Calculated properties

Within DFT-r2SCAN, CoNi2Ag3In6 in Pm, no. 6 is found to have a calculated band gap of 0.00 eV.
Within DFT-PBEsol, In2Al3N4Sb in Imm2, no. 44 is found to have a calculated band gap of 0.00 eV.
SnGeSi8 in Imm2 (+1% uniaxial strain along [001]) was studied in SCAN+rVV10, where its calculated band gap equals 0.46 eV.
TaWGe in P-62m, no. 189 was studied in DFT-HSE06, where its calculated band gap equals 0.00 eV.